Simulation summary

GaZn₃AgS₅ (P1) was studied in r²SCAN+rVV10, where its net magnetization equals 0.0 μB per atom.
Within r²SCAN+rVV10, wurtzite InAs (P63mc) is found to have a net magnetization of 0.0 μB per atom.
AlMnY (Imma) was studied in r2SCAN, where its net magnetization equals 0.0 μB per atom.
Within r2SCAN, Co₂GeP (Pmn2₁) is found to have a net magnetization of 0.0 μB per atom.
Within r2SCAN, NbRhSr₂O₆ (R3̄) is found to have a net magnetization of 0.0 μB per atom.
Within r2SCAN, cubic ZrMgF₆ is found to have a net magnetization of 0.0 μB per atom.
CeSiO4 (I41/amd) was studied in HSE06, where its net magnetization equals 0.0 μB per atom.
TiRu₂Ge (Fm3̄m) was studied in r2SCAN, where its net magnetization equals 0.0 μB per atom.
Within r²SCAN+rVV10, CdAg₂SiTe₄ (I4̄2m) is found to have a net magnetization of 0.0 μB per atom.
Within r²SCAN+U, MoYO₃ (Pnma) is found to have a net magnetization of 0.0 μB per atom.
Within HSE06, Co₂Nd₅O₁₂ (C2/m) (remark: 4f moments left out) is found to have a net magnetization of 0.0 μB per atom.
Within HSE06, wurtz-kesterite ZnCu₂SiS₄ is found to have a net magnetization of 0.0 μB per atom.
Mn₃Se₂S₄ (P3m1) was studied in HSE06 (remark: the magnetic order is undecided), where its net magnetization equals 1.0 μB per atom.
Sr₃AsN (Pm3̄m) was studied in r2SCAN, where its net magnetization equals 0.0 μB per atom.
ScI₂Br (C2/m) was studied in r²SCAN+rVV10, where its net magnetization equals 0.0 μB per atom.
Within r2SCAN, Fe5Ga2Si (I4/mmm) is found to have a net magnetization of 0.0 μB per atom.
Mo₃Cr₂LiO₁₂ (P1̄) was studied in r²SCAN+U, where its net magnetization equals 0.0 μB per atom.
Li7Nb12O24 (P-1) was studied in r2SCAN (remark: the magnetic order is undecided), where its net magnetization equals 0.1 μB per atom.
HfSbTe (C2/m) was studied in HSE06, where its net magnetization equals 0.0 μB per atom.
Sc₂TeSe₂ (Immm) was studied in r2SCAN, where its net magnetization equals 0.0 μB per atom.
Within r2SCAN, FeCaLiN₂ (P2₁/c) is found to have a net magnetization of 0.0 μB per atom.
Al₆Cu₃Fe (P3m1) was studied in r2SCAN, where its net magnetization equals 0.0 μB per atom.
Within r²SCAN+rVV10, Sb₄Se₃SI₄ (Pm) is found to have a net magnetization of 0.0 μB per atom.
Within r²SCAN+rVV10, AlSiTe₃ (P3̄1m) is found to have a net magnetization of 0.0 μB per atom.
K2SiAs2 (Ibam) was studied in r2SCAN, where its net magnetization equals 0.0 μB per atom.
GaSe₂ (P1̄) was studied in r²SCAN+rVV10, where its net magnetization equals 0.0 μB per atom.
Within r2SCAN, TaNiP (Pnma) is found to have a net magnetization of 0.0 μB per atom.
Within r2SCAN, C15 Pt₂Na (Fd3̄m) is found to have a net magnetization of 0.0 μB per atom.
SrBa₄O₅ (R3̄m) was studied in r2SCAN, where its net magnetization equals 0.0 μB per atom.
Within r2SCAN, Ga₄As₃N (P4̄3m) is found to have a net magnetization of 0.0 μB per atom.
Within r2SCAN, Sn₃Sr₅ (I4/mcm) is found to have a net magnetization of 0.0 μB per atom.
Within r2SCAN, BaAu2Cd5 (Immm) is found to have a net magnetization of 0.0 μB per atom.